{"formula": "Ti₂Ni₂GeSi", "sg": "Pmn2₁, no. 31", "xc": "SevenNet-l3i5 (machine-learned potential)", "lowest zone-center optical phonon frequency (negative if imaginary) [cm^-1]": 111.2}
{"formula": "MgFeF₄", "sg": "Cmmm, no. 65", "xc": "r2SCAN meta-GGA", "lowest zone-center optical phonon frequency (negative if imaginary) [cm^-1]": 67.08}
{"formula": "Y2Sc2InN5", "sg": "I4/mmm", "xc": "GGA-PBE", "lowest zone-center optical phonon frequency (negative if imaginary) [cm^-1]": 95.71}
{"formula": "Sn2Ge4Se3Te3", "sg": "Cm", "xc": "SevenNet-l3i5 (machine-learned potential)", "lowest zone-center optical phonon frequency (negative if imaginary) [cm^-1]": 42.12}
{"formula": "Ni₂AlSb", "sg": "Pmm2, no. 25", "xc": "GGA-PBE", "lowest zone-center optical phonon frequency (negative if imaginary) [cm^-1]": 103.2}
{"formula": "MnVO₄", "sg": "Cmmm, no. 65", "xc": "PET-OMat-S (machine-learned potential)", "lowest zone-center optical phonon frequency (negative if imaginary) [cm^-1]": 104.8}
{"formula": "FeCoPtNi", "sg": "Pmm2", "xc": "PET-OMat-S (machine-learned potential)", "lowest zone-center optical phonon frequency (negative if imaginary) [cm^-1]": 112.2}
{"formula": "GeSb₂Se₄", "sg": "R-3m, no. 166", "xc": "PET-OMAD-S (machine-learned potential)", "remark": "doubtful: it relaxed to a cell whose proportions differ from the given one's by over 8%", "lowest zone-center optical phonon frequency (negative if imaginary) [cm^-1]": 36.73}
{"formula": "LaLuO₃ (lanthanum lutetium oxide)", "sg": "P2₁/m, no. 11", "xc": "GGA-PBE", "lowest zone-center optical phonon frequency (negative if imaginary) [cm^-1]": 78.26}
{"formula": "Ti3Pt3Ge2Si", "sg": "I-4m2", "xc": "GGA-PBE", "lowest zone-center optical phonon frequency (negative if imaginary) [cm^-1]": 88.27}
{"formula": "TaV₂W₃", "sg": "Cmmm, no. 65", "xc": "PET-OMat-S (machine-learned potential)", "lowest zone-center optical phonon frequency (negative if imaginary) [cm^-1]": 57.26}
{"formula": "Sn₂Si₃C₄Ge", "sg": "R3m, no. 160", "xc": "GGA-PBEsol", "lowest zone-center optical phonon frequency (negative if imaginary) [cm^-1]": 67.79}